Calculated properties

compound & system & theory & remark & result \\
\hline
gaseous TeCl(NH2) & name: amidochlorotellurium & G0W0@ωB97X-D3(BJ)//ωB97X-D3(BJ) & not checked against measurements & negative of the energy of occupied level 8 relative to vacuum, counted from the highest, degenerate levels grouped 19.8 eV; negative of the energy of occupied level 9 relative to vacuum, counted from the highest, degenerate levels grouped 24.9 eV; negative of the energy of occupied level 10 relative to vacuum, counted from the highest, degenerate levels grouped 27.4 eV \\
gaseous GaBr3(NCMe) & name: (acetonitrile)tribromogallium & G0W0@ωB97X-D3(BJ)//ωB97X-D3(BJ) & not checked against measurements & negative of the energy of occupied level 8 relative to vacuum, counted from the highest, degenerate levels grouped 17.6 eV; negative of the energy of occupied level 9 relative to vacuum, counted from the highest, degenerate levels grouped 17.7 eV; negative of the energy of occupied level 10 relative to vacuum, counted from the highest, degenerate levels grouped 19.2 eV; negative of the energy of occupied level 11 relative to vacuum, counted from the highest, degenerate levels grouped 23.1 eV; negative of the energy of occupied level 12 relative to vacuum, counted from the highest, degenerate levels grouped 23.7 eV; negative of the energy of occupied level 13 relative to vacuum, counted from the highest, degenerate levels grouped 26.7 eV \\
gaseous ZnH(NEtMe) & name: (ethylmethylamido)hydridozinc & G0W0@ωB97X-D3(BJ)//ωB97X-D3(BJ) & not checked against measurements & negative of the energy of occupied level 8 relative to vacuum, counted from the highest, degenerate levels grouped 15.0 eV; negative of the energy of occupied level 9 relative to vacuum, counted from the highest, degenerate levels grouped 15.4 eV; negative of the energy of occupied level 10 relative to vacuum, counted from the highest, degenerate levels grouped 15.8 eV; negative of the energy of occupied level 11 relative to vacuum, counted from the highest, degenerate levels grouped 17.0 eV; negative of the energy of occupied level 12 relative to vacuum, counted from the highest, degenerate levels grouped 17.0 eV; negative of the energy of occupied level 13 relative to vacuum, counted from the highest, degenerate levels grouped 19.5 eV \\
gaseous Mg(tBu)Cl & name: (tert-butyl)chloromagnesium & G0W0@ωB97X-D3(BJ)//ωB97X-D3(BJ) & not checked against measurements & negative of the energy of occupied level 8 relative to vacuum, counted from the highest, degenerate levels grouped 15.5 eV; negative of the energy of occupied level 9 relative to vacuum, counted from the highest, degenerate levels grouped 17.8 eV; negative of the energy of occupied level 10 relative to vacuum, counted from the highest, degenerate levels grouped 22.2 eV; negative of the energy of occupied level 11 relative to vacuum, counted from the highest, degenerate levels grouped 23.8 eV; negative of the energy of occupied level 12 relative to vacuum, counted from the highest, degenerate levels grouped 24.9 eV \\
gaseous MgEt(OH) & name: ethyl(hydroxo)magnesium & G0W0@ωB97X-D3(BJ)//ωB97X-D3(BJ) & not checked against measurements & negative of the energy of occupied level 8 relative to vacuum, counted from the highest, degenerate levels grouped 19.6 eV; negative of the energy of occupied level 9 relative to vacuum, counted from the highest, degenerate levels grouped 23.5 eV; negative of the energy of occupied level 10 relative to vacuum, counted from the highest, degenerate levels grouped 29.1 eV \\
gaseous AlH3(py) & name: trihydrido(pyridine)aluminium & G0W0@ωB97X-D3(BJ)//ωB97X-D3(BJ) & not checked against measurements & negative of the energy of occupied level 8 relative to vacuum, counted from the highest, degenerate levels grouped 15.0 eV; negative of the energy of occupied level 9 relative to vacuum, counted from the highest, degenerate levels grouped 16.0 eV; negative of the energy of occupied level 10 relative to vacuum, counted from the highest, degenerate levels grouped 17.2 eV; negative of the energy of occupied level 11 relative to vacuum, counted from the highest, degenerate levels grouped 17.4 eV; negative of the energy of occupied level 12 relative to vacuum, counted from the highest, degenerate levels grouped 19.0 eV; negative of the energy of occupied level 13 relative to vacuum, counted from the highest, degenerate levels grouped 21.7 eV \\
gaseous AlMe3(OMe2) & name: (dimethyl ether)trimethylaluminium & G0W0@ωB97X-D3(BJ)//ωB97X-D3(BJ) & not checked against measurements & negative of the energy of occupied level 8 relative to vacuum, counted from the highest, degenerate levels grouped 15.4 eV; negative of the energy of occupied level 9 relative to vacuum, counted from the highest, degenerate levels grouped 17.6 eV; negative of the energy of occupied level 10 relative to vacuum, counted from the highest, degenerate levels grouped 17.6 eV; negative of the energy of occupied level 11 relative to vacuum, counted from the highest, degenerate levels grouped 18.0 eV; negative of the energy of occupied level 12 relative to vacuum, counted from the highest, degenerate levels grouped 21.1 eV; negative of the energy of occupied level 13 relative to vacuum, counted from the highest, degenerate levels grouped 22.6 eV \\
gaseous GaMe2(OSiMe3) & name: dimethyl(trimethylsiloxo)gallium & G0W0@ωB97X-D3(BJ)//ωB97X-D3(BJ) & not checked against measurements & negative of the energy of occupied level 8 relative to vacuum, counted from the highest, degenerate levels grouped 13.8 eV; negative of the energy of occupied level 9 relative to vacuum, counted from the highest, degenerate levels grouped 14.1 eV; negative of the energy of occupied level 10 relative to vacuum, counted from the highest, degenerate levels grouped 14.5 eV; negative of the energy of occupied level 11 relative to vacuum, counted from the highest, degenerate levels grouped 16.2 eV; negative of the energy of occupied level 12 relative to vacuum, counted from the highest, degenerate levels grouped 21.8 eV; negative of the energy of occupied level 13 relative to vacuum, counted from the highest, degenerate levels grouped 22.0 eV \\
gaseous GaF2I & name: difluoroiodogallium & G0W0@ωB97X-D3(BJ)//ωB97X-D3(BJ) & not checked against measurements & negative of the energy of occupied level 8 relative to vacuum, counted from the highest, degenerate levels grouped 28.4 eV; negative of the energy of occupied level 9 relative to vacuum, counted from the highest, degenerate levels grouped 36.2 eV \\
gaseous ZnMe(tBu) & name: (tert-butyl)(methyl)zinc & G0W0@ωB97X-D3(BJ)//ωB97X-D3(BJ) & not checked against measurements & negative of the energy of occupied level 8 relative to vacuum, counted from the highest, degenerate levels grouped 15.2 eV; negative of the energy of occupied level 9 relative to vacuum, counted from the highest, degenerate levels grouped 16.1 eV; negative of the energy of occupied level 10 relative to vacuum, counted from the highest, degenerate levels grouped 16.5 eV; negative of the energy of occupied level 11 relative to vacuum, counted from the highest, degenerate levels grouped 17.9 eV; negative of the energy of occupied level 12 relative to vacuum, counted from the highest, degenerate levels grouped 21.6 eV; negative of the energy of occupied level 13 relative to vacuum, counted from the highest, degenerate levels grouped 22.0 eV \\
gaseous SbH2(NHtBu) & name: (tert-butylamido)dihydridoantimony & G0W0@ωB97X-D3(BJ)//ωB97X-D3(BJ) & not checked against measurements & negative of the energy of occupied level 8 relative to vacuum, counted from the highest, degenerate levels grouped 13.2 eV; negative of the energy of occupied level 9 relative to vacuum, counted from the highest, degenerate levels grouped 14.1 eV; negative of the energy of occupied level 10 relative to vacuum, counted from the highest, degenerate levels grouped 15.2 eV; negative of the energy of occupied level 11 relative to vacuum, counted from the highest, degenerate levels grouped 16.0 eV; negative of the energy of occupied level 12 relative to vacuum, counted from the highest, degenerate levels grouped 17.9 eV; negative of the energy of occupied level 13 relative to vacuum, counted from the highest, degenerate levels grouped 18.7 eV \\
gaseous ZnMe(nPr) & name: methyl(propyl)zinc & G0W0@ωB97X-D3(BJ)//ωB97X-D3(BJ) & not checked against measurements & negative of the energy of occupied level 8 relative to vacuum, counted from the highest, degenerate levels grouped 14.9 eV; negative of the energy of occupied level 9 relative to vacuum, counted from the highest, degenerate levels grouped 15.4 eV; negative of the energy of occupied level 10 relative to vacuum, counted from the highest, degenerate levels grouped 16.4 eV; negative of the energy of occupied level 11 relative to vacuum, counted from the highest, degenerate levels grouped 16.6 eV; negative of the energy of occupied level 12 relative to vacuum, counted from the highest, degenerate levels grouped 19.1 eV; negative of the energy of occupied level 13 relative to vacuum, counted from the highest, degenerate levels grouped 21.5 eV \\
gaseous SbMe2(NiPr2) & name: (diisopropylamido)dimethylantimony & G0W0@ωB97X-D3(BJ)//ωB97X-D3(BJ) & not checked against measurements & negative of the energy of occupied level 8 relative to vacuum, counted from the highest, degenerate levels grouped 13.9 eV; negative of the energy of occupied level 9 relative to vacuum, counted from the highest, degenerate levels grouped 14.2 eV; negative of the energy of occupied level 10 relative to vacuum, counted from the highest, degenerate levels grouped 14.7 eV; negative of the energy of occupied level 11 relative to vacuum, counted from the highest, degenerate levels grouped 15.4 eV; negative of the energy of occupied level 12 relative to vacuum, counted from the highest, degenerate levels grouped 15.9 eV; negative of the energy of occupied level 13 relative to vacuum, counted from the highest, degenerate levels grouped 16.7 eV \\
gaseous EtC≡CEt & name: 3-hexyne & G0W0@ωB97X-D3(BJ)//ωB97X-D3(BJ) & not checked against measurements & negative of the energy of occupied level 8 relative to vacuum, counted from the highest, degenerate levels grouped 20.5 eV; negative of the energy of occupied level 9 relative to vacuum, counted from the highest, degenerate levels grouped 21.3 eV; negative of the energy of occupied level 10 relative to vacuum, counted from the highest, degenerate levels grouped 22.9 eV; negative of the energy of occupied level 11 relative to vacuum, counted from the highest, degenerate levels grouped 25.1 eV \\
gaseous Zn(NHtBu)2 & name: bis(tert-butylamido)zinc & G0W0@ωB97X-D3(BJ)//ωB97X-D3(BJ) & not checked against measurements & negative of the energy of occupied level 8 relative to vacuum, counted from the highest, degenerate levels grouped 13.0 eV; negative of the energy of occupied level 9 relative to vacuum, counted from the highest, degenerate levels grouped 13.7 eV; negative of the energy of occupied level 10 relative to vacuum, counted from the highest, degenerate levels grouped 13.9 eV; negative of the energy of occupied level 11 relative to vacuum, counted from the highest, degenerate levels grouped 14.0 eV; negative of the energy of occupied level 12 relative to vacuum, counted from the highest, degenerate levels grouped 14.9 eV; negative of the energy of occupied level 13 relative to vacuum, counted from the highest, degenerate levels grouped 15.1 eV \\
gaseous MeCHO & name: acetaldehyde & G0W0@ωB97X-D3(BJ)//ωB97X-D3(BJ) & not checked against measurements & negative of the energy of occupied level 8 relative to vacuum, counted from the highest, degenerate levels grouped 24.6 eV; negative of the energy of occupied level 9 relative to vacuum, counted from the highest, degenerate levels grouped 32.5 eV \\